- rhombohedral CuGeAsTe (R3m, rhombohedral), neutral germanium vacancy (V_Ge), Ge-rich: r2SCAN E_form 0.76 eV
- Sr4CaO5 (R-3m): the study of doping limits (r²SCAN, against HSE06's band edges) p-type doping limit relative to the valence band maximum 0.27 eV, n-type doping limit (E_CBM − EF) -0.22 eV
- hexagonal Ti3GeN2 (P63/mmc, hexagonal), (10-12) face: PBEsol WF 3.53 eV
- tetragonal Ti4PdZn (P4/mmm, tetragonal): r2SCAN formation enthalpy -0.32 eV per atom